DFT results

* gallium(III) phosphide, substitutional silicon on the gallium site next to a vacant gallium site (SiGa–VGa), charge -2, atom: P with 3 Ga at 2.31 to 2.32 Å, 2.1 Å from the defect: HSE06 ΔSCF on r2SCAN geometries (remark: such values missed their lab check, which had only other elements; one k-point can split like atoms by about 0.3 eV) ΔBE(P 2p) vs. defect-free bulk -1.44 eV